First-principles data

germanium, complex formed by a H interstitial defect and Si on a lattice site, at the measured lattice, charge +1, C3v symmetry, atom: the defect's H, with 1 Si and 1 Ge as neighbours
functional: r²SCAN
Einstein frequency along the stiffest axis (all other atoms fixed): 1953 cm-1
middle principal Einstein frequency of the atom with the rest of the lattice held fixed: 354 cm-1
lowest vibrational wavenumber from the single-atom partial Hessian (all other atoms frozen): 353 cm-1

monoclinic zirconia, complex formed by a H interstitial defect and a vacancy on the O sublattice, charge -1, at a 4-fold site of O, C1 symmetry, atom: the defect's H, with 3 Zr and 2 O as neighbours
functional: r²SCAN
remark: the structure may be metastable in r2SCAN
Einstein frequency along the stiffest axis (all other atoms fixed): 1436 cm-1
middle principal Einstein frequency of the atom with the rest of the lattice held fixed: 1056 cm-1
lowest vibrational wavenumber from the single-atom partial Hessian (all other atoms frozen): 602 cm-1

low quartz (silica), complex formed by P incorporated on the Si sublattice and Ge incorporated on the Si sublattice, charge +1, C1 symmetry, atom: the defect's P, with 4 O as neighbours
functional: RPBE at r2SCAN's lattice
Einstein frequency along the stiffest axis (all other atoms fixed): 747 cm-1

hexagonal lanthanum oxide [#164], complex formed by a H interstitial defect and a H interstitial defect, charge +2, at a 4-fold site of O, C1 but nearly Cs symmetry, atom: one of the defect's two H, with 1 O and 3 La as neighbours
functional: r²SCAN
Einstein frequency along the stiffest axis (all other atoms fixed): 3021 cm-1
middle principal Einstein frequency of the atom with the rest of the lattice held fixed: 1190 cm-1
lowest vibrational wavenumber from the single-atom partial Hessian (all other atoms frozen): 976 cm-1

theta-alumina [#12], complex formed by Si incorporated on the Al sublattice and Hf incorporated on the Al sublattice, charge -1, Cs symmetry, atom: the defect's Si, with 4 O as neighbours
functional: r²SCAN
Einstein frequency along the stiffest axis (all other atoms fixed): 523 cm-1
middle principal Einstein frequency of the atom with the rest of the lattice held fixed: 494 cm-1
lowest vibrational wavenumber from the single-atom partial Hessian (all other atoms frozen): 479 cm-1

silicon, complex formed by a F interstitial defect and a vacancy, charge +1, Cs symmetry, atom: the defect's F, with 1 Si as neighbours
functional: r²SCAN
remark: the structure may be metastable in r2SCAN
Einstein frequency along the stiffest axis (all other atoms fixed): 549 cm-1
middle principal Einstein frequency of the atom with the rest of the lattice held fixed: 148 cm-1
lowest vibrational wavenumber from the single-atom partial Hessian (all other atoms frozen): 144 cm-1

β-silicon nitride, complex formed by a vacancy on the N sublattice and C incorporated on the Si sublattice, charge +1, Cs symmetry, atom: the defect's C, with 3 N as neighbours
functional: r²SCAN
Einstein frequency along the stiffest axis (all other atoms fixed): 1098 cm-1
middle principal Einstein frequency of the atom with the rest of the lattice held fixed: 1031 cm-1
lowest vibrational wavenumber from the single-atom partial Hessian (all other atoms frozen): 674 cm-1

zircon-type hafnium silicate, complex formed by P incorporated on the Si sublattice and N incorporated on the O sublattice, charge -2, Cs symmetry, atom: the defect's P, with 1 N, 2 O and 1 Si as neighbours
functional: r²SCAN
Einstein frequency along the stiffest axis (all other atoms fixed): 753 cm-1
middle principal Einstein frequency of the atom with the rest of the lattice held fixed: 554 cm-1
lowest vibrational wavenumber from the single-atom partial Hessian (all other atoms frozen): 522 cm-1

4H-silicon carbide [#186], complex formed by an O interstitial defect and a N interstitial defect, 4H polytype, charge -1, Cs symmetry, atom: the defect's O, with 1 C and 3 Si as neighbours
functional: r²SCAN
Einstein frequency along the stiffest axis (all other atoms fixed): 767 cm-1
middle principal Einstein frequency of the atom with the rest of the lattice held fixed: 623 cm-1
lowest vibrational wavenumber from the single-atom partial Hessian (all other atoms frozen): 532 cm-1

monoclinic ordered Hf₀.₅Zr₀.₅O₂ [#7], complex formed by N incorporated on the O sublattice and N incorporated on the O sublattice, polar orthorhombic phase, Hf and Zr in alternate (001) planes, charge +4, at a 4-fold site of O, C1 symmetry, atom: the other of the defect's two N, with 1 N, 2 Hf and 1 Zr as neighbours
functional: r²SCAN
Einstein frequency along the stiffest axis (all other atoms fixed): 1549 cm-1
middle principal Einstein frequency of the atom with the rest of the lattice held fixed: 530 cm-1
lowest vibrational wavenumber from the single-atom partial Hessian (all other atoms frozen): 249 cm-1

cubic boron nitride [#216], complex formed by a vacancy on the B sublattice and Si incorporated on the B sublattice, charge -1, Cs symmetry, atom: the defect's Si, with 4 N as neighbours
functional: RPBE at r2SCAN's lattice
Einstein frequency along the stiffest axis (all other atoms fixed): 750 cm-1

monoclinic HfO2 [P21/c], C on O's site next to N on O's site, charge +3, at a 3-fold site of O, C1 symmetry, atom: the defect's N, with 1 C and 3 Hf as neighbours
functional: r²SCAN
Einstein frequency along the stiffest axis (all other atoms fixed): 1409 cm-1
middle principal Einstein frequency of the atom with the rest of the lattice held fixed: 404 cm-1
lowest vibrational wavenumber from the single-atom partial Hessian (all other atoms frozen): 360 cm-1

zinc-blende GaAs [F-43m], interstitial O, charge 0, C1 symmetry, atom: the defect's O, with 1 As and 1 Ga as neighbours
functional: r²SCAN
Einstein frequency along the stiffest axis (all other atoms fixed): 805 cm-1
middle principal Einstein frequency of the atom with the rest of the lattice held fixed: 343 cm-1
lowest vibrational wavenumber from the single-atom partial Hessian (all other atoms frozen): 88 cm-1

monoclinic gallium oxide, C interstitial defect, charge 0, at a 3-fold site of O, C1 symmetry, atom: the defect's C, with 1 O and 2 Ga as neighbours
functional: r²SCAN
Einstein frequency along the stiffest axis (all other atoms fixed): 1190 cm-1
middle principal Einstein frequency of the atom with the rest of the lattice held fixed: 843 cm-1
lowest vibrational wavenumber from the single-atom partial Hessian (all other atoms frozen): 419 cm-1

orthorhombic disilicon dinitride oxide [#36], C incorporated on the N sublattice, charge +1, C1 symmetry, atom: the defect's C, with 3 Si as neighbours
functional: r²SCAN
Einstein frequency along the stiffest axis (all other atoms fixed): 866 cm-1
middle principal Einstein frequency of the atom with the rest of the lattice held fixed: 845 cm-1
lowest vibrational wavenumber from the single-atom partial Hessian (all other atoms frozen): 470 cm-1

gallium nitride, complex formed by a H interstitial defect and S incorporated on the N sublattice, charge 0, Cs symmetry, atom: the defect's H, with 3 Ga as neighbours
functional: r²SCAN
Einstein frequency along the stiffest axis (all other atoms fixed): 1870 cm-1
middle principal Einstein frequency of the atom with the rest of the lattice held fixed: 1338 cm-1
lowest vibrational wavenumber from the single-atom partial Hessian (all other atoms frozen): 1189 cm-1